First-principles data

| crystal | symmetry | theory | remark | result |
|---|---|---|---|---|
| hexagonal ScHCl₂ | No. 194 | r2SCAN+rVV10 | - | me* 3.30 m₀ |
| monoclinic Cs₃Sc₂NpTe₆ | No. 12 | r2SCAN+rVV10 shifted to the HSE06 gap | - | calculated absorption onset energy minus bandgap 0.26 eV; photon energy at which the direct absorption coefficient reaches 10 μm⁻¹ 2.19 eV; direct absorption coefficient at 589 nm 7.0 per μm; photovoltaic efficiency limit of a 0.5 μm film from direct optical transitions 23.8 % |
| Co2ZrIn | Fm-3m | r²SCAN | - | ε″ (interband, 3 eV) 16; ε″ (interband, 5 eV) 9.2 |
| orthorhombic GaH₂Cl₃ | No. 63 | r2SCAN+rVV10 | - | energy offset between the first and second valence bands 0.00 eV |
| Ba2Pb | Pnma | r²SCAN | - | Pugh's ratio B/G 1.87; vl 2.43 km/s; transverse sound velocity 1.36 km/s; average speed of sound 1.51 km/s; Debye temperature θD 126 K; κL,min 0.23 W m-1 K-1 |
| monoclinic Na₃Mg₂SbS₆ | No. 12 | r²SCAN | - | hole effective mass along the a axis 0.86 m₀; mh* (∥ b) 1.0 m₀; effective mass of holes along c* 6.7 m₀ |
| Cs4SrSn3Br12 | Im-3m | r2SCAN + SOC | - | valence-band spin-splitting energy 0.00 meV; α (VB spin splitting) 0.00 eV Å; CB split-off energy 0.37 eV; conduction-band spin splitting Δc 0.00 meV; conduction-band spin-splitting coefficient α 0.00 eV Å |
| hexagonal Sr₂Au₃In₆ | No. 189 | r²SCAN | metallic, and in good metals electrons carry most of the heat | Pugh's ratio B/G 2.64; vl 3.23 km/s; transverse sound velocity 1.62 km/s; average speed of sound 1.82 km/s; Debye temperature θD 183 K; κL,min 0.41 W m-1 K-1 |